With PBEsol, we obtain for Ag2MgS2 (space group P2_1/c) a mean distance from the Mg site to its 2 nearest neighbours of 2.466 Å.
With rev-vdW-DF2, we obtain for H2MgF4 (space group C2/m) a mean distance from the Mg site to its 2 nearest neighbours of 2.057 Å.